crystal & symmetry & theory & atomic volume [Å^3/atom] \\
\hline
monoclinic ordered MoSi0.5Ge0.5 & P2/m & DFT-PBEsol & 15 \\